In2AlNAs2 (I-4m2), +0.5% biaxial strain in the (001) plane by DFT-HSE06 -> calculated band gap 0.2 eV
RuSn₂ (I4/mcm) by GAM -> calculated band gap 0.0 eV
wurtz-kesterite Cu₂ZnSiS₄ by DD-RSH-CAM -> calculated band gap 3.7 eV; vs experimental value: Cu2ZnSiS4 (β): optical gap 3.2 eV (powder, approximate, absorption edge of α/β mixture, diffuse reflectance)
Cd₃SnS₂Te₂ (P3m1), 6 GPa by LC-ωPBE+SOC -> calculated band gap 4.2 eV
RbAuSeTe₂ (C2/c) by TASK -> calculated band gap 1.1 eV
Ir₅Al₄Ge (P4/mmm), -2% [110] uniaxial strain by DFT-HSE06 -> calculated band gap 0.0 eV
MgZn3S3Se (R3m) by DFT-HSE06 -> calculated band gap 2.8 eV
CuAuSn (R-3m), on the lattice of CuInSn by WC -> calculated band gap 0.0 eV
CS₂ (R-3c), 8 GPa by rVV10 -> calculated band gap 1.5 eV
Cu2SnGaP4 (I-4), on the lattice of Cu2SnSiP4 by DFT-HSE06 -> calculated band gap 0.0 eV
PdNi₄AlP (P4/mmm) by DFT-r2SCAN -> calculated band gap 0.0 eV
Be2Cd2STe3 (P-4m2) by DD-RSH-CAM -> calculated band gap 2.0 eV
CsICl₂ (P6₃/mmc) by r²SCANh+SOC -> calculated band gap 3.2 eV
LiGaSTe (I212121) by DD-RSH-CAM+SOC -> calculated band gap 3.2 eV
Pt₃Tl (Pm-3m) by HISS -> calculated band gap 0.0 eV
ZnCd4S2Se3 (R3m), +2% biaxial strain in the (0001) plane, other dimensions held by AK13 -> calculated band gap 2.0 eV